DD-RSH-CAM gives a substitutional Ti impurity at the Ga site in cubic ordered Ga₀.₈₇₅Al₀.₁₂₅As [F4̄3m] (ordered alloy, 24g site, 4 As neighbours at a mean 2.46 Å) a r_min(Ti–As), charge state q = +1 of 2.46 angstrom, a magnitude of the Ti displacement from its lattice site for defect charge +1 of 0.07 angstrom, a r_min(Ti–As), charge state q = 0 of 2.51 angstrom, a magnitude of the Ti displacement from its lattice site for defect charge 0 of 0.06 angstrom, a r_min(Ti–As), charge state q = -1 of 2.54 angstrom and a magnitude of the Ti displacement from its lattice site for defect charge -1 of 0.01 angstrom.